According to MACE-MPA-0 (machine-learned potential), V substituting for Mn in MnFeCo3Ni3 (Pmmm) (1 in 4) has a substitution energy of -0.56 eV.
At the r²SCAN+SOC level, a Zn atom occupying an Al lattice site in tetragonal AlFe<sub>4</sub>Si<sub>3</sub> (P4/mmm) (1 in every 4 substituted) shows a substitution energy of 1.55 eV.
According to DFT-PBEsol, a Fe atom occupying a Mn lattice site in tetragonal Pt<sub>2</sub>MnMg (P4/mmm) (1 in every 8 substituted) (remark: not the ground state) has a substitution energy of 0.50 eV.
According to PET-OMat-S (machine-learned potential), Sb substituting for Sn in Pb8Sn2S5Se5 (P-1) (1 in 4) has a substitution energy of 0.75 eV.
According to DFT-HSE06, an O atom occupying a C lattice site (next to 3 Nb and 3 V) in trigonal VNb<sub>4</sub>TaC<sub>3</sub> (P3m1) (1 in every 12 substituted) has a substitution energy of -1.85 eV.
According to MACE-MPA-0 (machine-learned potential), a Pt atom occupying a Cu lattice site in cubic GaCu<sub>2</sub>Ti (Fm-3m) (1 in every 16 substituted) has a substitution energy of -1.23 eV.
According to DFT-PBEsol, a Ni atom occupying a Ti lattice site in orthorhombic strontium titanate (Imma) (1 in every 6 substituted) has a substitution energy of 7.94 eV.
According to DFT-r2SCAN, B substituting for Zn in MgZnRhO4 (Imma) (1 in 4) has a substitution energy of -1.53 eV.
According to r²SCAN+SOC, S substituting for As (site 3 of 4) in In2Al5P3As4 (R3m) (1 in 12) (remark: doubtful: it includes the strain energy of another functional's geometry) has a substitution energy of 0.55 eV.
At the DFT (LDA) level, an Ag atom occupying a Zn lattice site in tetragonal Al<sub>2</sub>Zn<sub>2</sub>Mg (I4/mmm) (1 in every 10 substituted) (remark: doubtful: it includes the strain energy of another functional's geometry) shows a substitution energy of -0.15 eV.
According to DFT-r2SCAN, a S atom occupying a Cl lattice site (site 2 of 2) in tetragonal Ag<sub>4</sub>Cl<sub>3</sub>Br (I-42m) (1 in every 12 substituted) has a substitution energy of 1.60 eV.
According to rVV10, a S atom occupying an I lattice site in orthorhombic gold(I) iodide (Cmcm) (1 in every 16 substituted) has a substitution energy of 1.07 eV.